reaction Co(acac)3* → Co(acac)2* + acac* on Si-terminated CoSi2(111) precovered with 6.1 H per nm², 1.49 nm² cell, acac: acetylacetonate by rev-vdW-DF2 (remark: DFT didn't follow the whole path) -> r(Co···O) of the scissile bond in the transition structure 1.92 Å, magnitude of the imaginary frequency at the transition state in the rigid-slab approximation 51 cm⁻¹, q_Bader(ads) at the TS -0.19 e, ZPE correction to the forward barrier -0.01 eV
trigonal Ni2Al3 in P-3m1, trigonal, free-standing 0.46 nm diameter [2-1-10] nanowire, 5 atoms per unit cell, composition Al3Ni2, T = 300 K, transport along the wire axis by RPBE on rescaled r²SCAN geometries (remark: not checked against measurements) -> ballistic conductance at E − E_F = -0.2 eV 2.96 G₀, ballistic conductance at E − E_F = -0.1 eV 3.00 G₀, ballistic conductance at E − E_F = +0.1 eV 2.99 G₀, ballistic conductance at E − E_F = +0.2 eV 3.03 G₀
Mg-doped BP (F-43m, 6.25% of B sites substituted, 2.7×10²¹ cm⁻³), periodic charge-neutral doping, pristine r2SCAN lattice constants, SOC not included by r²SCAN (remark: the same calculation in HSE06 missed its lab check) -> optical mass m_opt of the pristine host in the rigid-band approximation (RBA) at equivalent hole doping 0.446 m_e, unscreened plasma energy E_p for an equal density of holes in the frozen band structure of the undoped crystal 2.88 eV
hydroxylated (-111) surface of monoclinic HfO2 with 2.3 terminal and 2.3 bridging OH groups per nm², Cl atom (bonded to W; accepting an H bond from O; one of 2 alike) of intact adsorbed WCl6, areal coverage of 0.76 per square nanometer by PBEsol ΔSCF on r²SCAN+rVV10 geometries (remark: not checked against measurements; at best metastable, as a reacted form is lower; a bond of the surface opens; less sure, as electrons probably drifted into a level that the hole pulls down) -> Cl 2p3/2 binding energy shift relative to Cl bonded to W in gas-phase WCl6 -1.55 eV